Compound & Space group & System & Method & Remark & Classical capture barrier from the configuration-coordinate curves (hole capture at charge +1) [eV] \\
\hline
InGaZnO4 & P2/m & O_i–W_In pair, with its cations ordered, on the In site with 6 O neighbours at a mean 2.19 Å, net spin 1 μB at charge +2 and 0 μB at charge +1, in a metastable form at charge +1 & HISS & one charge is never the lowest (negative U); from an extrapolated curve; such barriers missed their lab check, and real ones can be far lower & 0.00 \\